DFT results

Compound, Space group, Case, Functional, Static frequency of the lowest-lying zone-centre optic mode at 300 K by SCPH with a machine-learning interatomic potential [cm^-1]
Be₄NaP₃, P4/mmm, temperature: 300, "PET-MAD, anharmonic (SCPH), static frequency at 300 K, on a structure that the potential relaxed and DFT didn't", 80